DFT-r2SCAN predicts that a Ga atom (bonded to 4 O; 2.99 Å from the defect) at an O vacancy holding one H (charge +1; as H on metal; the missing O was bonded to 3 In and 1 Zn; nearest metals Zn at 2.1 Å, In at 2.1 Å, In at 2.6 Å, In at 2.8 Å and Ga at 3.0 Å) in amorphous InGaZnO4 (remark: not checked against measurements; a learned potential made the glass; the structure isn't a minimum in HSE06; without the cell's charged background, about 0.2 eV higher per unit of positive charge; with the core hole its sign may differ) has an initial-state Ga 1s binding-energy shift (relative to its element's mean in the defect-free film) of 0.01 eV and an initial-state Ga 1s binding-energy shift (relative to the same atom without the defect) of 0.04 eV.